Calculated properties

PBE gives MoCoNiSi6 [I4mm] a lattice constant a of 3.642 Å, a cell length c of 18.95 Å, a mass density of 5.050 g/cm³, a mean nearest-neighbor separation of 2.341 Å and a minimum distance between any two atoms of 2.289 Å. PBEsol gives NiPtSi [P31m, No. 157] a lattice constant a of 6.439 Å and a cell length c of 3.232 Å. PBEsol predicts that ZrTi2N3 [I4/mmm, No. 139] has a lattice constant a of 3.078 Å, a cell length c of 13.00 Å, a mass density of 6.173 g/cm³, a mean nearest-neighbor separation of 2.085 Å and a minimum distance between any two atoms of 2.040 Å. PBEsol predicts that a (100)-oriented film of magnesium metasilicate (~10 Å thick, indexed on the ordered crystal's axes) has a lattice constant a of 2.800 Å, a unit cell dimension b of 6.335 Å, a mean nearest-neighbor separation of 1.774 Å and a height difference Δz between the highest and lowest atoms of 9.226 Å. PBE predicts that Cd3Hg2S3Se2 [R3m, No. 160] has a lattice constant a of 4.285 Å and a cell length c of 52.51 Å. PBE predicts that silver incorporated on the iridium sublattice in IrCuAl4 [R-3m, No. 166] (1-in-4 replacement) has a lattice constant a of 4.152 Å, a cell length c of 20.42 Å, a ⟨dNN⟩ (dopant site, 8-fold coordination) of 2.663 Å and a ΔV_atom/V_atom of 1.313 %. PBE predicts that SiGe [P3m1] has a lattice constant a of 3.971 Å and a cell length c of 9.706 Å. r²SCAN gives barium incorporated on the potassium sublattice (10-fold site) in K4HgP2 [R-3m, No. 166] (1-in-16 replacement) a lattice constant a of 5.653 Å, a ⟨dNN⟩ (dopant site, 10-fold coordination) of 3.681 Å and a ΔV_atom/V_atom of -0.143 %.